Computed values

crystal & symmetry & system & observed & method & remark & result \\
\hline
La-Y-Ni compound La₂YNi₉ & R3̄m, #166 & - & - & GGA-PBEsol & - & volume 14.3 Å³/atom \\
InGeP & P3m1, #156 & +0.75% biaxial strain parallel to (0001) & - & HSE & - & calculated band gap 0.65 eV \\
Fe-Ga-Al compound Fe₃GaAl₂ & P4/mmm, #123 & - & - & MACE-MPA-0 (machine-learned potential) & - & volume 12.0 Å³/atom \\
Rh3Cu5 & I-4m2 & - & - & GGA-PBEsol & - & density of states within about 0.2 eV of the Fermi level 1.042 states/eV per atom \\
CsCl-type CoFe & - & uniaxial [001] strain of -0.8% & unstrained CoFe (CuZn type, Pm-3m): saturation moment per atom 2.35 μB (0 K, ordered state) & GGA-PBEsol & - & magnetic moment 2.23 μB/atom \\
strontium tin hydride Sr₂SnH₈ & C2/m, #12 & +2% biaxial strain parallel to (001) & - & GGA-PBEsol & - & volume 14.6 Å³/atom \\
magnesium molybdenum telluride MgMo₅Te₈ & F4̄3m, #216 & - & - & r2SCAN+SOC & - & calculated band gap 0.22 eV \\
WOBr₄ & I4, #79 & -1.5% biaxial strain parallel to (001) & - & r2SCAN+rVV10 & - & strain normal to the (001) plane 0.397 % \\
CaP₂O₄ & I4/mmm, #139 & - & - & r²SCAN & - & formation energy -1.71 eV/atom \\
yttrium titanium germanide YTiGe & I4/mmm, #139 & - & - & BEEF-vdW & - & formation energy -0.67 eV/atom \\
V-Mn compound VMn₂ & Fd3̄m, #227 & - & - & SCAN+rVV10 & - & calculated band gap 0.00 eV \\
Ag₂GeO₃ & Cc, #9 & - & Ag2GeO3 (phase not stated): band gap 1.8 eV & HSE & - & calculated band gap 1.88 eV \\
PbGeSO₆ & P312, #149 & - & - & MACE-MPA-0 (machine-learned potential) & - & volume 12.3 Å³/atom \\
In-Fe-Ir compound InFeIr₂ & Pm3̄m, #221 & - & - & r2SCAN-L & - & magnetic moment 1.07 μB/atom \\
Ga₄P₃As & I4̄2m, #121 & - & - & GGA-PBEsol & - & calculated smallest direct gap 1.390 eV \\
MnCoNi2 & Pmmm & - & - & GGA-PBEsol & - & longest distance from Ni to its first shell of neighbours 2.523 Å \\
In₃PAsSb & Pm, #6 & +1% biaxial strain parallel to (001) & - & GGA-PBEsol & - & volume 29.7 Å³/atom \\
Fe-Pt-Pd-Ni compound Fe₇Pt₃PdNi₃ & P4mm, #99 & - & - & r²SCAN & - & transverse speed of sound in a polycrystal 2.635 km/s; elastic Debye temperature 375.6 K \\
Ca-Co compound Ca₈Co & Fm3̄m, #225 & uniaxial [110] strain of +0.75% & - & r²SCAN & - & volume 38.6 Å³/atom \\
BaCu2O3 & Cmmm & -1% biaxial strain in the (001) plane & - & r²SCAN & - & lattice constant a 3.941 Å; lattice constant b 11.47 Å; lattice constant c 3.923 Å; density 5.850 g/cm³; mean distance to the nearest neighbour 2.025 Å; shortest distance from Ba to its first shell of neighbours 2.780 Å \\
hafnium tin oxide Hf₂SnO & Fdd2, #43 & P = 8 GPa & - & r²SCAN & - & longest distance from Sn to its first shell of neighbours 3.272 Å; change in volume -5.172 % \\
Ti-Co-Ni-Ga compound Ti₂Co₈NiGa & P3m1, #156 & - & - & MACE-MPA-0 (machine-learned potential) & - & shear modulus (Hill average) 59.45 GPa; Young's modulus (Hill average) 161.0 GPa; elastic constant C11 282.4 GPa; elastic constant C12 149.7 GPa; elastic constant C13 127.8 GPa; elastic constant C33 279.1 GPa \\
Cu-Zr compound CuZr & Cm, #8 & uniaxial [001] strain of -3% & - & r²SCAN & - & longest distance from Zr to its first shell of neighbours 3.391 Å; mean transverse strain 1.285 % \\
W-Co-Al compound W₂CoAl₃ & R3̄m, #166 & +3% biaxial strain parallel to (0001) & - & EAM (force field) & doubtful: it relaxed to a cell whose proportions differ from the given one's by over 8% & volume 15.8 Å³/atom \\